First-principles data

ZrAgZn2 in Fm-3m, (110) slab, 6.8 Å thick film | r2SCAN+SOC | density of states within about 0.2 eV of the Fermi energy 0.589 states/eV per atom
MoPd3 in I4/mmm, neutral Mo vacancy, 36-atom supercell | DFT-PBEsol | density of states within about 0.4 eV of the Fermi energy 0.777 states/eV per atom
MgY2Ag in Fm-3m | r2SCAN+D3(BJ)+SOC | density of states within about 0.4 eV of the Fermi energy 0.885 states/eV per atom
Hf3S3Se2Te in P3m1, neutral Se antisite on the Te site, pure-element reservoirs, 36-atom supercell | HSE06+D3(BJ) (remark: doubtful: it includes the strain energy of another functional's geometry) | E_f -0.8 eV
LaTlSeTe in R3m, (11-20) slab, 11.2 Å thick film | MVS | ionization potential 4.4 eV
D0c Pt3Al, Ge substitutional on Pt (site 1 of 2), 16.7% Ge doping | HSE12s | density of states within about 0.4 eV of the Fermi energy 0.344 states/eV per atom
TiNi2Ga in P4/mmm, neutral Ni antisite on the Ti site, pure-element reservoirs, 32-atom supercell | DFT (r2SCAN) | E_f 0.6 eV
Hf2TiSe4Te2 in C2/m | optB86b-vdW | theoretical bandgap 0.0 eV
MnFe in R-3m | OFR2 | density of states within about 0.2 eV of the Fermi energy 1.130 states/eV per atom | Fermi-surface average of v_F 4.008 10⁵ m/s | spin polarization near the Fermi level 14.55 % | maximum site-projected spin moment 0.927 Bohr magnetons
RbNaMg2Bi2 in P4mm | PBEsol0 | theoretical largest spacing between adjacent energy levels near the Fermi level 1.195 eV | theoretical E_gap (HOMO-LUMO) 1.195 eV
BaMg2O3 in Immm | MACE-MPA-0 (machine-learned potential) | volume 14 Å^3/atom
Hf5ZrS2Se10 in P1 | rev-vdW-DF2 (remark: doubtful) | conduction-band effective mass 0.45 m0